Computed values

r2SCAN+rVV10 predicts that ZnSn2Sb2 (C2) has an atomic volume of 31.8 Å³ per atom.
r2SCAN+rVV10 predicts that LaSbAs2 (Cm) has an atomic volume of 26.3 Å³ per atom.
r2SCAN+U predicts that Bi10Fe8O27 (Cm) has an atomic volume of 14.1 Å³ per atom.
r2SCAN+U predicts that Lu4FeSbO10 (Pm) has an atomic volume of 12.5 Å³ per atom.
r2SCAN meta-GGA predicts that Ti3W4B8 (P42mc) has an atomic volume of 9.9 Å³ per atom.
r2SCAN+rVV10 predicts that Ni3GaP3 (Cm) has an atomic volume of 13.0 Å³ per atom.
r2SCAN+rVV10 predicts that Hg2ZnO3 (Pc) has an atomic volume of 14.5 Å³ per atom.
r2SCAN+U+rVV10 predicts that GeW2O7 (C2/c) has an atomic volume of 10.8 Å³ per atom.